migration of the C atom deeper into W at its (100) surface, 1.2 × 10¹⁴ C atoms/cm², from the preferred adsorption site to the preferred site up to 2.15 Å below the surface by RPBE + harmonic transition-state theory on rescaled rev-vdW-DF2 geometries and vibrations (remark: the same calculation in rev-vdW-DF2 missed its lab check) => log10 of the rate constant in s⁻¹ (200 °C) -15.4, log10 of the rate constant in s⁻¹ (300 °C) -10.4, log10 of the rate constant in s⁻¹ (400 °C) -6.9
migration of the N atom deeper into Cu at its (100) surface, θ_N = 5.1 nm⁻² (3 atoms/cell), least-bound adatom, IS: lowest on-surface minimum, FS: lowest subsurface minimum at depth ≤ 2.15 Å, rest of the adlayer still adsorbed by RPBE + harmonic transition-state theory on rescaled rev-vdW-DF2 geometries and vibrations (remark: not checked against measurements; metastable, as a structure with two adatoms bonded lies lower) => log10 of the rate constant in s⁻¹ (200 °C) -2.7, log10 of the rate constant in s⁻¹ (300 °C) 0.0, log10 of the rate constant in s⁻¹ (400 °C) 1.9
non-crystalline Al$_2$SiO$_5$, reaction Si-O + H2 → Si-H + H-O of one molecule with one Si-O bond, for one 1.57 Å Si–O bond chosen for a low-energy transition state, attacked Si bonded to 4 O, leaving O bonded to 1 Si and 1 Al with a bond angle of 147° by transition-state theory on r²SCAN+rVV10 (remark: not checked against measurements; a learned potential made the glass; other bonds change too; the search is unsure in glasses with a metal; the highest of 2 saddles; rough, as the saddle's unstable mode wasn't resolved; the attacked bond doesn't fully break; no tunnelling or back reaction) => log10 of the rate constant in s⁻¹ (once the molecule is beside the bond, 400 °C) 1.9, log10 of the rate per bond in s⁻¹ (in equilibrium with the gas at 1 bar, 400 °C) -5.0, log10 of the rate constant in s⁻¹ (once the molecule is beside the bond, 900 °C) 6.1, log10 of the rate per bond in s⁻¹ (in equilibrium with the gas at 1 bar, 900 °C) -0.2
inward migration of F at Si-terminated C49-TiSi$_2$(021), axes a < c < b, 1.2 F atoms/nm², from its most stable site up to 2.37 Å deep to that 2.37 to 4.73 Å deep by RPBE + harmonic transition-state theory on rescaled rev-vdW-DF2 geometries and vibrations (remark: not checked against measurements; the real surface would probably be partly covered by its own adatoms; a host atom moved far off its site; metastable, as a structure with a displaced host atom lies lower; a lower route may have been missed) => log10 of the rate constant in s⁻¹ (200 °C) 1.8, log10 of the rate constant in s⁻¹ (300 °C) 3.7, log10 of the rate constant in s⁻¹ (400 °C) 5.0